Simulation summary

* orthorhombic Zr₂NbSb (space group Ama2): DFT-PBEsol elastic Debye temperature 219.5 K